Calculated properties

At the r2SCAN level, T2-MgAl2C2 in No. 164 shows a bulk modulus K of 143 GPa.

According to r²SCAN+rVV10, ThOs2P2 in I4/mmm has a bulk modulus K of 164 GPa.

At the r²SCAN+rVV10 level, NiCu2ZnSb2 in No. 24 shows a bulk modulus K of 109 GPa.

According to r2SCAN, Y2Ni2O7 in No. 2 has a bulk modulus K of 77 GPa.